| crystal | space group | case | functional | remark | isotropic HFCC of ²⁹Si [MHz] | ²⁹Si anisotropic hyperfine parameter b (with A∥ = a + 2b) [MHz] |
|---|---|---|---|---|---|---|
| diamond (C) | - | N_{C}–Si_{C} complex, charge 0, spin 1/2, about Cs symmetry, nucleus: Si with 1 N at 1.65 Å and 3 C at 1.73 to 1.74 Å, part of the defect, 2.7 Å from the atom with the most spin | r2SCAN on HSE06 geometries | the isotropic part lacks core polarization | 0.13 | -0.60 |
| alpha-quartz O₂Si | P3₂21 | Al_{Si}–Kᵢ complex, charge +1, spin 1/2, about C1 symmetry, nucleus: Si with 4 O at 1.59 to 1.67 Å, 1.67 Å from the atom with the most spin | DD-PBE0 on HSE06 geometries | HSE06, which gave the structure, may spread the hole too far; the isotropic part lacks core polarization | 25.0 | -0.84 |
| 4H-CSi | - | Ag_{Si} defect, 4H polytype, charge -2, spin 1/2, on the hexagonal site of Si, about C1 symmetry, nucleus: Si with 4 C at 1.81 to 1.90 Å, 1.81 Å from the atom with the most spin, mean of 2 alike | DD-PBE0 on HSE06 geometries | the isotropic part lacks core polarization | 14.4 | 0.17 |
| diamond cubic Si | Fd-3m | Au on Si's site next to In on Si's site, charge +1, spin 1/2, about Cs symmetry, nucleus: Si with 3 Si at 2.34 to 2.35 Å and 1 Au at 2.40 Å, with the most spin | r2SCAN on HSE06 geometries | the isotropic part lacks core polarization | -57.0 | -24.6 |
| sinoite (N₂OSi₂) | - | N_{O}–O_{N} complex, charge -1, spin 1/2, about C1 symmetry, nucleus: Si with 1 O at 1.61 Å and 2 N at 1.75 Å, with the most spin | r2SCAN on HSE06 geometries | this charge is never the stable one; the isotropic part lacks core polarization | -971 | -59.0 |
| β-N₄Si₃ | - | Re_{Si} defect, charge +1, spin 1, about Cs symmetry, nucleus: Si with 4 N at 1.72 to 1.74 Å, 3.09 Å from the atom with the most spin, mean of 2 alike | HSE | the isotropic part lacks core polarization | -11.0 | -0.86 |
| hafnon (HfO₄Si) | - | N_{O}–N_{O} complex, charge +1, spin 1/2, about C1 symmetry, nucleus: Si with 3 O at 1.60 to 1.61 Å and 1 N at 1.78 Å, 1.78 Å from the atom with the most spin | r2SCAN on HSE06 geometries | a lower, rearranged state exists; the isotropic part lacks core polarization | 23.3 | -0.65 |
| zinc-blende GeSi | - | Mn_{Si} defect, an ordered alloy, charge -1, spin 2, about Cs symmetry, nucleus: Si with 4 Ge at 2.36 to 2.41 Å, 3.99 Å from the atom with the most spin, mean of 2 alike | HSE | may be spin-contaminated; the isotropic part lacks core polarization | -5.54 | -0.55 |
| ZrSiO4 | I41/amd | Al on Si's site next to Al on Si's site, charge -1, spin 1/2, about Cs symmetry, nucleus: Si with 4 O at 1.62 to 1.63 Å, 3.55 Å from the atom with the most spin, mean of 2 alike | DD-PBE0 on HSE06 geometries | this charge is never the stable one; the isotropic part lacks core polarization | 1.02 | -0.31 |